orthorhombic lithium aluminum selenide LiAlSe2 (space group Pna21, no. 33) was studied in strained cells' stresses (r2SCAN), where its longitudinal modulus CL as entered in AMSET equals 66 GPa.